| Formula | Symmetry | System | Method | Remark | Pair binding energy (negative = bound) [eV] |
|---|---|---|---|---|---|
| Si<sub>7</sub>P | Amm2, no. 38 | middle dopant–dopant configuration | rSCAN | doubtful: it includes the strain energy of another functional's geometry | 0.082 |
| Nb2W2Al11Zn | Cm | close pair | r²SCAN+SOC | doubtful: it includes the strain energy of another functional's geometry | 0.195 |
| Y<sub>2</sub>TaNbO<sub>7</sub>N | P1, no. 1 | middle dopant–dopant configuration | CHGNet 0.3.0 (machine-learned potential) | - | 0.181 |
| Zn<sub>16</sub>Ga<sub>2</sub>Se<sub>3</sub>S<sub>6</sub>Te<sub>9</sub> | Cm, no. 8 | two widely spaced dopants | r2SCAN meta-GGA | doubtful: it includes the strain energy of another functional's geometry | -0.671 |
| Sn<sub>6</sub>Al<sub>2</sub>Si<sub>13</sub>Ge<sub>21</sub> | Cm, no. 8 | short dopant–dopant distance | GGA-PBEsol | - | 0.338 |
| CdPd<sub>7</sub>Si<sub>4</sub> | Cm, no. 8 | middle dopant–dopant configuration | GGA-PBE | doubtful: it includes the strain energy of another functional's geometry | -0.843 |
| Si7Sb | R3m | close pair | WC | doubtful: it includes the strain energy of another functional's geometry | 0.256 |
| Sc<sub>9</sub>Al<sub>9</sub>S<sub>2</sub>N<sub>16</sub> | P3, no. 143 | short dopant–dopant distance | MACE-MPA-0 (machine-learned potential) | doubtful | -0.170 |